First-principles data

We ran r²SCAN with semicore states on a Ga atom (bonded to 4 O at 1.82 to 1.88 Å) in amorphous InGaZnO4 of low density (5.53 g/cm³) (defect-free, quenched sample 4) (remark: such values missed their lab check; a learned potential made the glass) and found that its quadrupole interaction constant C_Q of the ⁷¹Ga nucleus is 27.5 MHz. When the reaction O-SiH2I* + H2O → O-SiH2(OH)* + HI (co-reactant's ligand exchange; following O-H* + SiH2I2 → O-SiH2I* + HI; the grafted Si is bonded to one O of the surface) on amorphous SiO2 with 4.1 OH per nm² (1.45 nm² cell) is calculated with transition-state theory on RPBE//r²SCAN+rVV10 (remark: r2SCAN+rVV10 missed its lab check on barriers; one patch of a glass that a learned potential made), the log₁₀ of the rate of crossing the barrier from the gas, per free site, in s⁻¹, at p = 1 Torr and T = 100 °C is -6.4, the log₁₀ of the rate of crossing the barrier from the gas, per free site, in s⁻¹, at p = 1 Torr and T = 200 °C is -4.9, the log₁₀ of the rate of crossing the barrier from the gas, per free site, in s⁻¹, at p = 1 Torr and T = 300 °C is -3.9, the log₁₀ of the rate of crossing the barrier from the gas, per free site, in s⁻¹, at p = 1 Torr and T = 400 °C is -3.2, the log₁₀ of the first-order rate constant for reaction from the adsorbed state, in s⁻¹, at 100 °C is 1.9 and the log₁₀ of the first-order rate constant for reaction from the adsorbed state, in s⁻¹, at 200 °C is 3.8. We ran r²SCAN+rVV10 on rescaled rev-vdW-DF2 geometries on a substitutional Mo atom in the top layer of Ru(0001) (remark: the same calculation in rev-vdW-DF2 missed its lab check on pure metals) and found that its substitution energy of Mo for Ru relative to bulk Mo and bulk Ru is -0.31 eV and its E<sub>segr</sub> from a like site at 4.2 Å depth to this site (negative if exothermic) is -0.11 eV.